Calculations on Co2BiNO6 (Cmcm, no. 63) with PBE+U yield a lattice parameter a of 7.871 Å, a lattice parameter b of 11.72 Å and a unit-cell parameter c of 5.190 Å. Calculations on CoNi5Al6 (P2/m) (-2.4% biaxial strain in the (001) plane) with GGA-PBE yield a lattice parameter a of 6.280 Å, a lattice parameter b of 2.827 Å, a unit-cell parameter c of 8.269 Å, a density of 6.033 g/cm³, a mean nearest-neighbour (NN) spacing of 2.462 Å and a minimum distance from Co to its nearest neighbors of 2.448 Å.